Calculated properties

When the ligand transfer F* + Htfac → tfac* + HF (tfac = trifluoroacetylacetonate), which hands tfac to a top Hf atom (originally bonded to 5 F and 3 O) on fluorinated monoclinic HfO₂(-111) surface at a F coverage of 18.3 nm⁻² (1.31 nm² supercell) is calculated with transition-state theory on rev-vdW-DF2//r2SCAN+rVV10 (remark: r2SCAN+rVV10 missed its lab check on barriers; the barrier may be largely the molecule's release from another site; the starting site has a lower form; the surface is metastable, as it has a lower form), the log10 of the rate per vacant site in s⁻¹ for barrier crossing from the gas phase, 1 Torr and 150 °C is -11.0, the log10 of the rate per vacant site in s⁻¹ for barrier crossing from the gas phase, 1 Torr and 250 °C is -8.9, the log10 of the rate per vacant site in s⁻¹ for barrier crossing from the gas phase, 1 Torr and 350 °C is -7.5, the log10 of the rate coefficient in s⁻¹ for crossing the activation barrier from the adsorbed state, 150 °C is -5.8, the log10 of the rate coefficient in s⁻¹ for crossing the activation barrier from the adsorbed state, 250 °C is -2.3 and the log10 of the rate coefficient in s⁻¹ for crossing the activation barrier from the adsorbed state, 350 °C is 0.2.

When the etch step (*N)2Si(OH)2 + H2O(g) → (*N)Si(OH)3 + *NH (H2O breaking the Si-N back bond, with a neighbouring group of the surface as the proton's relay; once the site has reacted with 1 H2O) on β-Si₃N₄(10-10) with NH₂ and NH coverages of 4.5 and 4.5 nm⁻² (cell area 1.32 nm²) is calculated with transition-state theory on RPBE//r2SCAN+rVV10 (remark: r2SCAN+rVV10 missed its lab check on barriers), the base-10 logarithm of the reaction rate in s⁻¹ per unoccupied site, starting from the gaseous reactant at 1 Torr and 25 °C is -25.6, the base-10 logarithm of the reaction rate in s⁻¹ per unoccupied site, starting from the gaseous reactant at 1 Torr and 250 °C is -13.6, the base-10 logarithm of the reaction rate in s⁻¹ per unoccupied site, starting from the gaseous reactant at 1 Torr and 600 °C is -7.1, the log₁₀[k(25 °C)/s⁻¹] for reaction from the adsorbed complex is -18.9 and the log₁₀[k(250 °C)/s⁻¹] for reaction from the adsorbed complex is -5.5.

We ran transition-state theory on r2SCAN+rVV10 on the reaction O-La(C5H5)2* + H2O → O-La(C5H5)(OH)* + CpH (co-reactant's ligand exchange; following O-H* + LaCp3 → O-La(C5H5)2* + CpH; the grafted La is bonded to one O and two OH of the surface) on hydroxylated hexagonal La2O3(0001), with 10.0 OH per nm² (1.20 nm² cell) (remark: this method missed its lab check on barriers; the barrier may be largely the molecule's release from another site; the products lie above the transition state; the reference surface relaxed to a lower form; the surface rearranged as it relaxed) and found that its log₁₀ of the rate of crossing the barrier from the gas, per free site, in s⁻¹, at p = 1 Torr and T = 200 °C is 3.9, its log₁₀ of the rate of crossing the barrier from the gas, per free site, in s⁻¹, at p = 1 Torr and T = 300 °C is 3.7, its log₁₀ of the rate of crossing the barrier from the gas, per free site, in s⁻¹, at p = 1 Torr and T = 400 °C is 3.5, its lg(k/s⁻¹), adsorbed state → TS, at 100 °C is 2.5, its lg(k/s⁻¹), adsorbed state → TS, at 200 °C is 4.9 and its lg(k/s⁻¹), adsorbed state → TS, at 300 °C is 6.4.

When the reaction Bi(CH3)3(g) → Bi(CH3)2* + CH3* (dissociative adsorption; Bi(CH3)2 goes to the As atom and CH3 to the In atom) at two bonded surface atoms (bare In and bare As) on bare InAs(110) surface (1.57 nm² supercell) is calculated with transition-state theory on rev-vdW-DF2//r2SCAN+rVV10 (remark: r2SCAN+rVV10 missed its lab check on barriers; a higher saddle may lie on the way; a lower path may exist), the log₁₀ of the rate of crossing the barrier from the gas, per free site, in s⁻¹, at p = 1 Torr and T = 400 °C is -5.0, the log₁₀ of the rate of crossing the barrier from the gas, per free site, in s⁻¹, at p = 1 Torr and T = 550 °C is -4.0, the log₁₀ of the rate of crossing the barrier from the gas, per free site, in s⁻¹, at p = 1 Torr and T = 700 °C is -3.2, the lg(k/s⁻¹), adsorbed state → TS, at 400 °C is 2.6, the lg(k/s⁻¹), adsorbed state → TS, at 550 °C is 4.3 and the lg(k/s⁻¹), adsorbed state → TS, at 700 °C is 5.6.

We ran transition-state theory on ωB97M-V//r2SCAN+rVV10 with a CCSD(T) cluster correction on the reaction Ge-H* + ZnEt2 → Ge-ZnEt* + C2H6 (ligand exchange on a hydrogen-ended surface) on Ge(111), with one H on each top Ge atom (1.25 nm² cell) (remark: not checked against measurements) and found that its log₁₀ of the rate of crossing the barrier from the gas, per free site, in s⁻¹, at p = 1 Torr and T = 100 °C is -10.8, its log₁₀ of the rate of crossing the barrier from the gas, per free site, in s⁻¹, at p = 1 Torr and T = 200 °C is -8.3, its log₁₀ of the rate of crossing the barrier from the gas, per free site, in s⁻¹, at p = 1 Torr and T = 300 °C is -6.6, its log₁₀ of the rate of crossing the barrier from the gas, per free site, in s⁻¹, at p = 1 Torr and T = 400 °C is -5.4, its lg(k/s⁻¹), adsorbed state → TS, at 100 °C is -4.7 and its lg(k/s⁻¹), adsorbed state → TS, at 200 °C is -1.0.

When the ligand transfer F* + BBr3 → Br* + BFBr2, which hands Br to a top Zr atom (originally bonded to 6 F) on β-ZrF₄ (-111) surface (1.80 nm² supercell) is calculated with transition-state theory on RPBE//r2SCAN+rVV10 (remark: r2SCAN+rVV10 missed its lab check on barriers), the log10 of the rate per vacant site in s⁻¹ for barrier crossing from the gas phase, 1 Torr and 150 °C is -9.7, the log10 of the rate per vacant site in s⁻¹ for barrier crossing from the gas phase, 1 Torr and 250 °C is -7.7 and the log10 of the rate per vacant site in s⁻¹ for barrier crossing from the gas phase, 1 Torr and 350 °C is -6.3.

When the etch step (*N)(*O)2Si(NH2) + HF(g) → (*N)(*O)2SiF + NH3(g) (HF replacing NH2, with a neighbouring group of the surface as the proton's relay) on amorphous Si₂N₂O with NH₂, OH and NH surface densities of 1.7, 3.4 and 3.4 nm⁻², respectively (at the Si atom initially bonded to two O (1.63, 1.64 Å) and two N (1.71, 1.72 Å), 1.71 Å bond cleaved, 1.18 nm² surface cell) is calculated with transition-state theory on rev-vdW-DF2//r2SCAN+rVV10 (remark: r2SCAN+rVV10 missed its lab check on barriers; its edge-sharing tetrahedra may be unusually reactive; one patch of a glass that a learned potential made; one site of one small amorphous model; the surface is metastable, as it has a lower form), the base-10 logarithm of the reaction rate in s⁻¹ per unoccupied site, starting from the gaseous reactant at 1 Torr and 250 °C is 2.2, the base-10 logarithm of the reaction rate in s⁻¹ per unoccupied site, starting from the gaseous reactant at 1 Torr and 600 °C is 1.5, the log₁₀[k(25 °C)/s⁻¹] for reaction from the adsorbed complex is -1.2, the log₁₀[k(250 °C)/s⁻¹] for reaction from the adsorbed complex is 4.2 and the log₁₀[k(600 °C)/s⁻¹] for reaction from the adsorbed complex is 7.0.

We ran transition-state theory on r2SCAN+rVV10 on the etch step (*O)2SiF2 + Cl(g) → (*O)SiClF2 + *O• (Cl• breaking the Si-O back bond, from the Si side) on F-covered α-quartz SiO₂(0001) at 9.7 F nm⁻² (1.44 nm² supercell) (remark: this method missed its lab check on barriers; semilocal DFT tends to lower or remove radicals' barriers; without the halogen atom's spin-orbit coupling) and found that its log10 of the rate per vacant site in s⁻¹ for barrier crossing from the gas phase, 1 Torr and 25 °C is -15.6, its log10 of the rate per vacant site in s⁻¹ for barrier crossing from the gas phase, 1 Torr and 250 °C is -6.9 and its log10 of the rate per vacant site in s⁻¹ for barrier crossing from the gas phase, 1 Torr and 600 °C is -2.3.

We ran transition-state theory on rev-vdW-DF2//r2SCAN+rVV10 on the etch step (*Si)3SiH + NF2(g) → (*Si)3Si• + NHF2(g) (NF2• taking H) on Si(111), with one H on each top Si atom (1.15 nm² cell) (remark: r2SCAN+rVV10 missed its lab check on barriers; semilocal DFT tends to lower or remove radicals' barriers) and found that its base-10 logarithm of the reaction rate in s⁻¹ per unoccupied site, starting from the gaseous reactant at 1 Torr and 25 °C is -0.5, its base-10 logarithm of the reaction rate in s⁻¹ per unoccupied site, starting from the gaseous reactant at 1 Torr and 250 °C is 0.8, its base-10 logarithm of the reaction rate in s⁻¹ per unoccupied site, starting from the gaseous reactant at 1 Torr and 600 °C is 1.7 and its log₁₀[k(25 °C)/s⁻¹] for reaction from the adsorbed complex is 8.1.

We ran transition-state theory on RPBE//r2SCAN+rVV10 on the reaction MoF6 → MoF5* + F* (dissociative adsorption) on Cu(111) clean surface (0.88 nm² supercell) (remark: r2SCAN+rVV10 missed its lab check on barriers; a higher saddle may lie on the way; its electronic state is in doubt; the path was followed in a higher electronic state) and found that its log₁₀ of the rate of crossing the barrier from the gas, per free site, in s⁻¹, at p = 1 Torr and T = 100 °C is -22.5, its log₁₀ of the rate of crossing the barrier from the gas, per free site, in s⁻¹, at p = 1 Torr and T = 200 °C is -17.4, its log₁₀ of the rate of crossing the barrier from the gas, per free site, in s⁻¹, at p = 1 Torr and T = 300 °C is -14.1 and its log₁₀ of the rate of crossing the barrier from the gas, per free site, in s⁻¹, at p = 1 Torr and T = 400 °C is -11.7.

We ran transition-state theory on RPBE//r2SCAN+rVV10 on the ligand transfer F* + BBr3 → Br* + BFBr2, which hands Br to a top Li atom (originally bonded to 5 F) on LiF (100) (1.18 nm² supercell) (remark: r2SCAN+rVV10 missed its lab check on barriers; a lower path may exist; the saddle may be that of another motion) and found that its log10 of the rate per vacant site in s⁻¹ for barrier crossing from the gas phase, 1 Torr and 150 °C is -5.7, its log10 of the rate per vacant site in s⁻¹ for barrier crossing from the gas phase, 1 Torr and 250 °C is -4.3 and its log10 of the rate per vacant site in s⁻¹ for barrier crossing from the gas phase, 1 Torr and 350 °C is -3.4.

When the reaction H(g) + CH3* → CH4(g) (abstraction by a radical) at a surface Si atom at a step's edge on otherwise H-passivated 4H-SiC(000-1) surface with bilayer-high steps (co-adsorbed H on an adjacent Si, slab supercell with 2.62 nm² surface area per side) is calculated with transition-state theory on r2SCAN+rVV10 (remark: this method missed its lab check on barriers), the log₁₀ of the rate of crossing the barrier from the gas, per free site, in s⁻¹, at p = 1 Torr and T = 1100 °C is 2.8, the log₁₀ of the rate of crossing the barrier from the gas, per free site, in s⁻¹, at p = 1 Torr and T = 1350 °C is 3.2 and the log₁₀ of the rate of crossing the barrier from the gas, per free site, in s⁻¹, at p = 1 Torr and T = 1600 °C is 3.6.